DFT results

Crystal & Space group & Theory & Remark & Result \\
\hline
CoWTeO6 & #18 & r²SCAN+U+rVV10 & - & 3d-projected electron count per Co site in the occupied bands 7.2; occupied Co 3d band centre relative to the VBM -2.42 eV; 5d-projected electron count per W site in the occupied bands 3.1; occupied W 5d band centre relative to the VBM -4.43 eV; 5s-projected electron count per Te site in the occupied bands 1.4; occupied Te 5s band centre relative to the VBM -8.11 eV \\
LaBe3P3 & #62 & r²SCAN & - & ratio of absorption cross-section to particle volume for a small sphere suspended in water at wavelengths of 400 to 700 nm 4.6 μm²/μm³; ratio of absorption cross-section to particle volume for a small sphere suspended in water at wavelengths of 700 to 1350 nm 1.2 μm²/μm³ \\
WMo2 & #69 & r²SCAN & - & elastic tensor component C11 515 GPa; elastic tensor component C12 175 GPa; elastic tensor component C13 174 GPa; elastic tensor component C22 467 GPa; elastic tensor component C23 223 GPa; elastic tensor component C33 465 GPa \\
K3La3ZrSe8 & R-3m & HSE06 & - & calculated Eg 2.45 eV \\
LaPt4Zn & Cmmm & r²SCAN & - & unscreened plasma frequency 5.25 eV; r.m.s. Fermi speed 6.86 ×10⁵ m/s; electrical resistivity times electron MFP 12.8 ×10⁻¹⁶ Ω m²; lowest plasma frequency ωp 4.56 eV; highest plasma frequency ωp in any direction 6.03 eV; ρλ product along the best axis 10.0 ×10⁻¹⁶ Ω m² \\
Cs3NiCl5 & #12 & r²SCAN+U+rVV10 & - & energy above the hull (EAH) 50 meV atom⁻¹; mass per unit volume 3.55 g/cm^3 \\
C5H11N2O5P & #2 & r²SCAN+rVV10 & - & compression modulus 22 GPa \\
Pb4SeS3 & #166 & r²SCAN+rVV10 & - & avg. Bader vol. (Pb) 24.7 Å^3; avg. Bader vol. (Se) 31.6 Å^3; avg. Bader vol. (S) 28.3 Å^3 \\
Zr5GaBi3 & #193 & r²SCAN & metallic, and in good metals electrons carry most of the heat & Pugh's ratio B/G 1.70; compressional wave velocity 4.50 km s⁻¹; shear wave velocity 2.59 km s⁻¹; average sound speed v_avg 2.87 km s⁻¹; Debye temperature 304 K; minimum lattice thermal conductivity κ_min 0.68 W/m-K \\
La2Ni3ZnSn4 & #115 & r²SCAN & - & ratio of absorption cross-section to particle volume for a small sphere suspended in water at wavelengths of 400 to 700 nm 16 μm²/μm³; ratio of absorption cross-section to particle volume for a small sphere suspended in water at wavelengths of 700 to 1350 nm 8.0 μm²/μm³ \\
MgZr6Sn & #187 & r²SCAN & - & Fermi-level density of states g(EF) in the presence of SOC 0.44 per eV per atom \\
Mg2RhGa3 & #15 & r²SCAN & - & Vzz(Mg) 1.67 ×10²¹ V/m²; magnesium electric field gradient (EFG) asymmetry parameter 0.46; magnitude of the Mg quadrupole coupling constant 8.02 MHz; frequency of the uppermost Mg NQR line 2.32 MHz; Vzz(Rh) 3.96 ×10²¹ V/m²; rhodium electric field gradient (EFG) asymmetry parameter 0.48 \\
La3Pt4Ge6 & #11 & r²SCAN & - & 5d-projected local density of states at the Fermi level per eV per lanthanum atom 0.44; 4f-projected local density of states at the Fermi level per eV per lanthanum atom 0.086; 5d-projected local density of states at the Fermi level per eV per platinum atom 0.21; 4s-projected local density of states at the Fermi level per eV per germanium atom 0.043; 4p-projected local density of states at the Fermi level per eV per germanium atom 0.30 \\
Ir3Cu & C2/m & r²SCAN & - & ε1 at 633 nm -25; imaginary part of the relative permittivity at 633 nm 38 \\
Rb4U3NpO12 & #139 & r²SCAN+U & - & effective mass of conduction electrons within the a–b plane 43 m₀ \\
LaNi3Cu2 & #65 & r²SCAN & - & average Bader charge of La 1.43 e; average Bader charge of Ni -0.32 e; average Bader charge of Cu -0.23 e \\